First-principles data

Rb2K2Mg4Bi3Sb [I4mm] was studied in r²SCAN+rVV10 (remark: doubtful: it includes the strain energy of another functional's geometry), where its mixing energy relative to RbKMg2Bi2 and RbKMg2Sb2 in the P4mm structure equals 1.494 meV/atom. RbKMg2BiSb [Imm2] was studied in WC, where its mixing energy relative to RbKMg2Bi2 and RbKMg2Sb2 in the P4mm structure equals 1.521 meV/atom.